DFT results

Calculations on LuPd2Si (Pnma) (r2SCAN-optimized geometry, lattice parameters a > b > c) with hybrid DFT (HSE06) yield a ρ₀λ product along a (constant mean free path approximation) of 40.8 ×10⁻¹⁶ Ω m², a ρλ along the b axis at constant λ of 19.2 ×10⁻¹⁶ Ω m², a ρ₀λ product along c (constant mean free path approximation) of 46.7 ×10⁻¹⁶ Ω m² and a ratio λ/⟨σ⟩ of mean free path to direction-averaged conductivity (constant λ) of 30.6 ×10⁻¹⁶ Ω m². Calculations on Y2MgCu2 (P4/mbm) (r2SCAN-optimized geometry) with LAK yield a ρ₀λ product along a (constant mean free path approximation) of 12.5 ×10⁻¹⁶ Ω m², a ρ₀λ product along c (constant mean free path approximation) of 10.1 ×10⁻¹⁶ Ω m² and a ratio λ/⟨σ⟩ of mean free path to direction-averaged conductivity (constant λ) of 11.6 ×10⁻¹⁶ Ω m². Calculations on LuSn2 (Cmcm) (r2SCAN-relaxed structure, c < a < b) with r²SCAN+SOC yield a ρ₀λ product along a (constant mean free path approximation) of 16.3 ×10⁻¹⁶ Ω m², a ρλ along the b axis at constant λ of 19.3 ×10⁻¹⁶ Ω m², a ρ₀λ product along c (constant mean free path approximation) of 11.9 ×10⁻¹⁶ Ω m² and a ratio λ/⟨σ⟩ of mean free path to direction-averaged conductivity (constant λ) of 15.2 ×10⁻¹⁶ Ω m². Calculations on LiPt7 (Fm-3m) with RPBE (remark: not checked against measurements) yield a ρ₀ × λ, isotropic constant electron mean free path of 5.47 ×10⁻¹⁶ Ω m². Calculations on Co2Al9 (P21/c) (r2SCAN-relaxed structure, a < b < c) with DFT (r2SCAN) yield a ratio λ/⟨σ⟩ of mean free path to direction-averaged conductivity (constant λ) of 26.2 ×10⁻¹⁶ Ω m². With DFT (PBEsol), we obtain for In5Bi3 (I4/mcm) (r2SCAN-optimized geometry) (remark: without dispersion, so weakly bound layers or chains may lie too far apart) a ρ₀λ product along a (constant mean free path approximation) of 16.2 ×10⁻¹⁶ Ω m², a ρ₀λ product along c (constant mean free path approximation) of 22.5 ×10⁻¹⁶ Ω m² and a ratio λ/⟨σ⟩ of mean free path to direction-averaged conductivity (constant λ) of 17.9 ×10⁻¹⁶ Ω m². Calculations on NbAu2 (P6/mmm) with hybrid DFT (HSE06) (remark: not checked against measurements; the lattice has imaginary phonons at 295 K in one or more functionals) yield a ρ₀λ product along a (constant mean free path approximation) of 36.0 ×10⁻¹⁶ Ω m², a ρ₀λ product along c (constant mean free path approximation) of 9.42 ×10⁻¹⁶ Ω m² and a product of bulk resistivity and electron mean free path, averaged over current directions, with constant mean free path of 18.6 ×10⁻¹⁶ Ω m². With LAK, we obtain for ScPdSi (Pnma) (r2SCAN structure, axes b < a < c) a ρ₀λ product along a (constant mean free path approximation) of 30.0 ×10⁻¹⁶ Ω m², a ρλ along the b axis at constant λ of 9.90 ×10⁻¹⁶ Ω m², a ρ₀λ product along c (constant mean free path approximation) of 29.7 ×10⁻¹⁶ Ω m² and a ratio λ/⟨σ⟩ of mean free path to direction-averaged conductivity (constant λ) of 17.9 ×10⁻¹⁶ Ω m². With hybrid DFT (HSE06), we obtain for NbOsTe4 (Pmn21) (r2SCAN structure, axes a < b < c) (remark: without dispersion, so weakly bound layers or chains may lie too far apart) a ρ₀λ product along a (constant mean free path approximation) of 26.9 ×10⁻¹⁶ Ω m², a ρλ along the b axis at constant λ of 103 ×10⁻¹⁶ Ω m², a ρ₀λ product along c (constant mean free path approximation) of 204 ×10⁻¹⁶ Ω m² and a ratio λ/⟨σ⟩ of mean free path to direction-averaged conductivity (constant λ) of 58.0 ×10⁻¹⁶ Ω m². Calculations on cubic perovskite BaNbO3 (Pm-3m) (r2SCAN-optimized geometry) with r²SCAN+SOC yield a ρ₀ × λ, isotropic constant electron mean free path of 15.4 ×10⁻¹⁶ Ω m². With hybrid DFT (HSE06), we obtain for Hf2Pd2In (P4/mbm) (remark: not checked against measurements; the lattice has imaginary phonons at 295 K in one or more functionals) a ρ₀λ product along a (constant mean free path approximation) of 34.9 ×10⁻¹⁶ Ω m², a ρ₀λ product along c (constant mean free path approximation) of 8.08 ×10⁻¹⁶ Ω m² and a product of bulk resistivity and electron mean free path, averaged over current directions, with constant mean free path of 16.6 ×10⁻¹⁶ Ω m². Calculations on Zr3Cu4Si6 (I4/mmm) (r2SCAN structure) with DFT (r2SCAN) yield a ρ₀λ product along a (constant mean free path approximation) of 19.0 ×10⁻¹⁶ Ω m², a ρ₀λ product along c (constant mean free path approximation) of 52.2 ×10⁻¹⁶ Ω m² and a ratio λ/⟨σ⟩ of mean free path to direction-averaged conductivity (constant λ) of 24.1 ×10⁻¹⁶ Ω m².